DFT results

[transition-state theory on PBEsol with r2SCAN+rVV10's prefactor] individual Sn atom on the (110) surface of Cu (remark: the same calculation in r2SCAN+rVV10 missed its lab check on barriers; the prefactor is assumed, and may be tenfold off): atomic exchange rate per path, adatom with surface atom, at 25 °C = 3.6e+06 s⁻¹, atomic exchange rate per path, adatom with surface atom, at 100 °C = 5e+07 s⁻¹, atomic exchange rate per path, adatom with surface atom, at 250 °C = 9.9e+08 s⁻¹, atomic exchange rate per path, adatom with surface atom, at 400 °C = 5.2e+09 s⁻¹